DFT results

| Formula | System | Theory | Remark | Result |
|---|---|---|---|---|
| SiCl₃ adsorbed on the Ru (0001) facet | - | rev-vdW-DF2 | - | shortest bond from adsorbate Cl to surface Ru 2.52 Å; shortest bond from adsorbate Si to surface Ru 2.30 Å; longest Cl-Si bond length within the adsorbate 2.21 Å |
| the third intermediate in the aqueous cleavage of the Ge-O bond of Ge(OH)3-OGe(OH)3 (a cluster model of GeO2) by NH3 | 3 further explicit waters, etchant at 1 mol/L, associative path; at this point: adduct | B3LYP-D4/C-PCM | - | Ge-O distance (bond to the leaving group) 2.254 Å; Ge-N distance (new bond) 2.053 Å; angle between the new bond and the bond to the leaving group 80 degrees |
| the gas-phase dissociation Mo(OH)3⁻ → Mo(OH)2 + OH⁻ | - | ωB97M-V//ωB97X-D3(BJ) | not checked against measurements | dissociation energy at 0 K 3.47 eV |
| the gas-phase reaction BCl2(O2CH) → BHCl2 + CO2 | - | PBE0-D3(BJ) | - | magnitude of the transition state's imaginary frequency 495 cm-1; C-H distance in the transition state (breaking bond) 1.583 Å; B-O distance in the transition state (breaking bond) 1.611 Å; B-H distance in the transition state (forming bond) 1.293 Å |
| the gas-phase reaction RuCp(dmpd) + H2 → Ru(dmpd)H + CpH | dmpd: 2,4-dimethylpentadienyl | r²SCAN-D4//PBE0-D3(BJ) | not checked against measurements; the saddle lies below the separated products; oxidative addition wasn't searched | activation enthalpy at 298 K (one step, from separated reactants) 166.5 kJ/mol |
| CH₃CH₂CH₂C_ad → CH₃CH₂CHC_ad + H_ad on TiSi₂(021) (C49 phase, Si termination, axes b > c > a) | - | RPBE//rev-vdW-DF2 | not checked against measurements | reaction energy (each species adsorbed separately) 0.41 eV |
| GaN(0001)-(2×2) with N_ad atoms on an otherwise H-covered surface | reaction Cl* → Cl(g) (desorption of a radical) at a surface Ga atom, cell cross-section 1.05 nm² parallel to the surface | r²SCAN+rVV10 | not checked against measurements | desorption energy 5.02 eV |
| amorphous In-Ga oxide (In:Ga = 1:2) | O atom (bonded to 3 Ga; 3.02 Å from the defect) at an O vacancy holding one H (charge +1; as H on metal; the missing O was bonded to 1 In and 2 Ga; nearest metals Ga at 1.9 Å, Ga at 2.0 Å, In at 2.3 Å, In at 3.3 Å and Ga at 3.5 Å) | HSE06 on r²SCAN geometries | such values missed their lab check; a learned potential made the glass | quadrupole coupling C_Q of ¹⁷O 6.52 MHz |
| the gas-phase dissociative electron attachment e⁻ + CuCl(NH2) → Cu(NH2)⁻ + Cl | - | B2GP-PLYP-D3(BJ)//ωB97X-D3(BJ) | not checked against measurements; the double hybrid and the other functionals disagree | thermochemical threshold energy at 0 K 1.94 eV |
| near-surface diffusion of O away from the bulk in Al/Sc-terminated Al₃Sc(111) | adsorbed oxygen at 10.3 atoms per nm² (9 per cell), only the most loosely bound atom below the surface, moving from its most favorable site between 2.15 and 4.3 Å deep to the most favorable one at most 2.15 Å deep | rev-vdW-DF2 + harmonic transition-state theory | not checked against measurements; the layer reconstructs the surface, and other reconstructions may be lower; a lower minimum on the inner side makes the barrier from there higher | log10 of the rate constant in s⁻¹ (200 °C) 9.6; log10 of the rate constant in s⁻¹ (300 °C) 10.2; log10 of the rate constant in s⁻¹ (400 °C) 10.7 |
| near-interface hydrogen interstitial in SiO₂/Si(001) model 2 | d = 0.1 Å into Si from interface 2, 2-fold Si coordination for q = +1, 1-fold for q = -1 | HISS | one site in one model; the same calculation in HSE06 missed its lab check | transition level above valence band of Si (+1/0) 0.77 eV |
| bare NiSi(010), in the setting Pnma, whose b is the shortest axis | O atom (bonded to C, and to Si of the surface) of intact adsorbed acetic acid, coverage 0.89 per nm² | r²SCAN on r²SCAN+rVV10 geometries | the thin slab distorts; the surface is metastable, as it has a lower form; at best metastable, as a reacted form is lower | Bader charge of O (ground state) -1.40 e; Bader charge of O (with the core hole, counting its charge) -0.84 e; adsorbate's gain of Bader electrons with the core hole (which overstates the charge transfer) 0.43 |
| layered hexagonal (held flat) AlN with Be on 12.5% of the cation sites and compensating vacancies on 4.17% of the N sites | stress-free, one quasi-random Al42Be6N46 cell | PBEsol | not checked against measurements | lattice constant a 3.284 Å; lattice constant c 4.115 Å |
| methyl-terminated OSG (SiCOH) with Me/Si ≈ 0.67 (Si₂₇C₁₈O₄₅H₅₄ cell) | one CO molecule, static geometry at the minimum-energy site of one simulation cell, centre 2.84 Å from the closest atom of the guest-free glass, closest contact O···H = 2.72 Å | r²SCAN+rVV10 | the glass is a bond-switching model | harmonic wavenumber of the guest with the glass held still (highest mode) 2200 cm-1; harmonic wavenumber of the guest with the glass held still (2nd highest mode) 100 cm-1; harmonic wavenumber of the guest with the glass held still (3rd highest mode) 100 cm-1; harmonic wavenumber of the guest with the glass held still (4th highest mode) 80 cm-1; harmonic wavenumber of the guest with the glass held still (5th highest mode) 70 cm-1; harmonic wavenumber of the guest with the glass held still (6th highest mode) 50 cm-1 |
| the reaction 2 Ru(CO)5(g) + 3 SiH3N(CH3)2(g) → Ru2Si3(s) + 3 CH3NCH2(g) + 10 CO(g) + 6 H2(g) | - | RPBE//rev-vdW-DF2 | this method missed its lab check, putting depositions too far uphill | electronic reaction energy 6.93 eV; reaction free energy with each gas at 1 bar (200 °C) -2.98 eV; reaction free energy with each gas at 1 bar (300 °C) -4.79 eV; reaction free energy with each gas at 1 bar (400 °C) -6.60 eV |
| low quartz (silicon dioxide) | As-F pair (As_Si–Fᵢ), charge +1, spin 1/2, about C1 symmetry, nucleus: Si with 4 O at 1.60 to 1.65 Å, 2.57 Å from the atom with the most spin | r²SCAN on HSE06 geometries | - | net spin on the atom (in its Voronoi cell) -0.006 electrons |
| BCl₃ on the Si(100)-(2×1):F surface, one F on every dimer atom | coverage 0.85 per nm², reacted: split into BFCl2 (with F from the surface, unbound) and Cl (on Si), 1 B-Cl bond opened | rev-vdW-DF2//r²SCAN+rVV10 | not checked against measurements; other products may be lower | reactive adsorption energy from the gas (negative if exothermic) -0.65 eV |
| *Si2Cl6 → *SiCl2SiCl3 + *Cl on NbSi2(10-12) (Si-terminated) | - | harmonic transition-state theory on RPBE//rev-vdW-DF2 | - | log10 of the backward rate constant in s⁻¹ (300 °C, per site at unit coverages) -0.8; log10 of the reaction probability per collision from the gas (300 °C) -15.3 |
| isolated neutral Re–Pb atom pair | head-on impact, CM-frame energies, lowest electronic state obtained | scalar-relativistic MP2 | not checked against measurements; lacks spin-orbit coupling, which matters here; less sure, as one determinant describes the pair poorly | distance of closest approach (at 30 eV) 1.591 Å |
| isolated neutral Cu–Br atom pair | lowest electronic state found, relative to the separated-atom limit | scalar-relativistic Hartree-Fock | not checked against measurements | interaction energy (1.2 Å apart) 39.36 eV; interaction energy (1.3 Å apart) 24.57 eV; interaction energy (1.4 Å apart) 15.01 eV; interaction energy (1.5 Å apart) 8.732 eV; interaction energy (1.6 Å apart) 4.609 eV; interaction energy (1.8 Å apart) 0.182 eV |
| amorphous 2:2:1 indium-gallium-zinc oxide | O atom (bonded to 1 In and 2 Ga; 3.20 Å from the defect) at interstitial H (charge +1; as a hydroxyl; nearest metals Ga at 2.3 Å, Ga at 2.5 Å, Ga at 2.6 Å, In at 2.7 Å and In at 3.5 Å) | LAK on r²SCAN geometries | such values missed their lab check; a learned potential made the glass; includes a lasting rearrangement of the glass | quadrupole coupling C_Q of ¹⁷O 5.15 MHz |
| clean W(110) | MoOCl4 adsorbed on a full inhibitor layer of 3-hexyne (bound by hexyne → C6H9* + ½ H2; 3.4 per nm²), cell footprint 1.48 nm² | r²SCAN+rVV10 | not checked against measurements; the adsorbed precursor is ionized, so this holds only at about one per cell | molecular adsorption energy (negative if bound) -1.75 eV |
| a-SiBCN containing 8 at.% H (Si₂₈B₂₄N₅₄C₈H₁₀ cell) | one H2O molecule, one amorphous cell, at the diffusion path's bottleneck, nearest atom 2.17 Å from its center in the gas-free matrix, minimum penetrant–matrix distance O–H 2.06 Å | r²SCAN on r²SCAN+rVV10 geometries | not checked against measurements; the glass is a bond-switching model; for the intact gas, which may also react with the glass; what the saddle joins is unconfirmed; the barrier is only a lower bound for its path | barrier to permeation (highest point of the easiest path through the glass, relative to the free gas) 0.51 eV; barrier to diffusion (highest point of the easiest path through the glass, relative to the lowest site) 1.37 eV |
| isolated neutral Rh–Pb atom pair | lowest electronic state found, relative to the separated-atom limit | scalar-relativistic PBE0 | not checked against measurements; lacks spin-orbit coupling, which matters here | interaction energy (1.8 Å apart) 6.573 eV; interaction energy (2 Å apart) 0.568 eV; interaction energy (2.2 Å apart) -1.626 eV; interaction energy (2.4 Å apart) -2.238 eV |